According to HISS, a slab model of the (110) surface of Ti$_2$ZnGe$_3$ (approximately 8 Å thick, indexed in the ordered unit cell, with Hf on the outermost Ti sites) has a calculated E$_g$ of 0.00 eV. According to HSE, a (100) film of CaAl2Se4 (about 7 Å thick (on the ordered crystal's own axes), with Te for the outermost Se) has a calculated E$_g$ of 3.35 eV.